Computed values

* Cd2SO in P4/mmm: DFT (PBEsol) mass density 6.902 g/cm3, mean nearest-neighbour (NN) spacing 2.501 Å, mean nearest-neighbour (NN) distance of oxygen for a coordination number of 6 2.541 Å, mean nearest-neighbour (NN) distance of sulfur for a coordination number of 6 2.541 Å
* MnNbAs2 in P-3m1: DFT (PBEsol) average DOS within approximately ±0.2 eV of the Fermi level 0.617 states/eV per atom, average band velocity magnitude at EF 3.046 10⁵ m/s, spin polarisation of the electronic states near the Fermi level -22.21 %, maximum atom-resolved spin moment 2.239 μ_B
* ScCuTe2 in P3m1: DFT (PBE) unit cell dimension a 4.235 Å, lattice parameter c 6.793 Å, mass density 5.723 g/cm3, mean nearest-neighbour (NN) spacing 2.670 Å, minimum distance between any two atoms 2.587 Å
* MgTiN2 in Pnma, (001) surface, 7.1 Å film: DFT (PBE) mean nearest-neighbour (NN) spacing 1.950 Å, extent of the slab's atomic coordinates along the surface normal 5.480 Å, minimum distance between any two atoms 1.812 Å
* ordered PtS0.5Se1.5 in P3m1, Sb-for-Se substitution (site 3 of 3), Sb doping level: 16.7%: LDA (VWN) average DOS within approximately ±0.4 eV of the Fermi level 0.284 states/eV per atom
* ordered Mo0.25W0.75Te2 in Pm: r2SCAN+rVV10 average DOS within approximately ±0.4 eV of the Fermi level 0.274 states/eV per atom
* cinnabar-type HgO, neutral native Hg interstitial, cell size N_atoms = 24: DFT-LDA theoretical energy gap between occupied and unoccupied states 0.000 eV
* MgSnN2(11-20) surface in R3m, 10.1 Å slab: r2SCAN meta-GGA CBM depth below vacuum 4.6 eV
* ordered Ge0.5Si2.5N4 in Pm, neutral native Ge interstitial, 28-atom simulation cell, with respect to the elemental phases: SevenNet-0 (machine-learned potential) E_f 3.2 eV
* alpha-ZrSi(100) surface, 10.4 Å slab: r2SCAN meta-GGA average DOS within approximately ±0.2 eV of the Fermi level 0.499 states/eV per atom
* thortveitite-type Y2Si2O7, Bi-for-Si substitution, sublattice concentration 1/6: DFT (PBEsol) theoretical largest eigenvalue gap in the neighborhood of the Fermi level 2.945 eV, theoretical energy gap between occupied and unoccupied states 0.502 eV
* Fe3AlH in Pm-3m, neutral Fe monovacancy, cell size N_atoms = 40: RPBE average DOS within approximately ±0.4 eV of the Fermi level 0.689 states/eV per atom, spin polarisation of the electronic states near the Fermi level -66.15 %, net spin magnetisation per cell 46.58 μ_B, maximum atom-resolved spin moment 2.103 μ_B